Simulation summary

When ZnCoMn2 (space group P4mm) (pressure: 2.5 GPa) is calculated with r2SCAN, the lattice constant a is 2.980 Å, the lattice constant c is 5.895 Å, the density is 7.427 g/cm³, the mean distance to the nearest neighbour is 2.511 Å, the shortest distance from Co to its first shell of neighbours is 2.448 Å and the longest distance from Co to its first shell of neighbours is 2.980 Å.